Computed values

* fluorinated α-Al2O3(0001) with 10.2 F/nm², top Al atom (originally bonded to 3 F and 3 O) carrying 3 NMe2 (the surface has 3 F fewer), reconstructed surface, 1.37 nm² cell: r²SCAN+rVV10 (remark: a state may be metastable; the starting site has a lower form; the surface has many rebuilt forms, and lower ones may exist) Bader charge on Al 2.53 e, total Bader charge of the ligands -2.38 e, displacement of the Al atom away from the surface 0.15 Å, shortest Al–surface bond length 1.93 Å, number of bonds still linking the Al atom to the surface 3